Calculated properties

With RPBE, we obtain for a (111)-oriented surface of GdCo2Ni2B in Cmm2 (remark: on the Gd side of (111), next to B, Co, Gd and Ni) a final-state energy EFS for N2 dissociation (adjacent fragments, RPBE) of -0.96 eV.